Calculated properties

Crystal & Symmetry & System & Method & Remark & Result & expt. \\
\hline
MgZnO2 & Cmmm & +1.6% biaxial strain in the (001) plane & vdW-DF-cx+U & - & volume 12 Å³/atom & - \\
NaMn2InS4 & I-42m & - & PBE+U & - & net moment 0.0 μB/atom & - \\
PbTiS3 & R3m & - & rev-vdW-DF2 & - & lattice constant a 3.590 Å; lattice constant c 29.67 Å; density 5.286 g/cm³; mean distance to the nearest neighbour 2.534 Å; shortest distance from Pb to its first shell of neighbours 2.635 Å; longest distance from Pb to its first shell of neighbours 2.635 Å & PbTiS3 (tetragonal): density = 5.74 g/cm³ (calculated from X-ray cell) \\
AsVSe4 & P-6m2 & - & optB88-vdW & - & density of states within about 0.2 eV of the Fermi level 0.373 states/eV per atom; spin polarisation near the Fermi level -26.37 %; largest spin moment on one atom 0.941 μB & - \\
PtNiGeSi & Pmn2_1 & +3% uniaxial strain along [010] & GGA-PBE & - & longest distance from Ni to its first shell of neighbours 3.181 Å; mean transverse strain -1.162 % & - \\
Sn3GeSi2N8 & Pm & +0.8% biaxial strain in the (010) plane & PBE+D3(BJ) & - & volume 14 Å³/atom & - \\
MoReS2Te2 & P-6m2 & at 1.5 GPa & rev-vdW-DF2 & - & density of states within about 0.2 eV of the Fermi level 0.326 states/eV per atom & - \\
MoCr3O8 & Cmmm & at 3 GPa & r²SCAN & - & density of states within about 0.4 eV of the Fermi level 0.250 states/eV per atom; spin polarisation near the Fermi level 92.58 %; largest spin moment on one atom 2.617 μB & - \\
LiCo6P4 & P-6m2 & - & GGA-PBEsol & - & volume 11 Å³/atom & - \\
MgNiPBr & Pmm2 & - & GGA-PBE & - & density of states within about 0.2 eV of the Fermi level 0.701 states/eV per atom; mean Fermi velocity 3.236 10⁵ m/s & - \\
La2Cl3Br3 & P-6 & - & PET-MAD-S 1.6 (machine-learned potential) & - & bulk modulus 33 GPa & - \\
RuPdGe2 & P2_1 & +1.2% biaxial strain in the (001) plane & GGA-PBE & doubtful & density of states within about 0.2 eV of the Fermi level 0.201 states/eV per atom & - \\